Calculations on the magnesium cadmium zinc oxide Mg6CdZnO8 (space group Cmmm) with HSE06@PBE yield a calculated E_gap of 3.73 eV.
With PBE, we obtain for FeRhAsBi (space group P3m1) (remark: not the ground state) a calculated E_gap of 0.00 eV.
In experiments on AgBi2 (phase not stated), the band gap is 0 eV (a metal, no gap). Calculations on AgBi2 (space group P21/m) with HSEsol yield a calculated E_gap of 0.00 eV.
With GW (G0W0 from LDA), we obtain for Mg2PBr (space group P3m1) a calculated E_gap of 2.84 eV.
Calculations on a sheet of SnSTe with HSE06+D3(BJ) yield a calculated E_gap of 0.00 eV.
With r2SCAN, we obtain for ZrSiC2 (space group P6_3mc) (under uniaxial strain of -2.25% in the [0001] direction, other dimensions fixed) a calculated E_gap of 1.16 eV.
With HSE06@PBE, we obtain for the cesium thallium fluoride Cs4TlF5 (space group C2/m) a calculated E_gap of 5.83 eV.
With PBEsol, we obtain for the hafnium tin oxide Hf3SnO8 (space group C2/m) (keeping the Ge3SnO8 lattice) (remark: doubtful: a control may not isolate what it is meant to, or may not be quite as described) a calculated E_gap of 3.72 eV.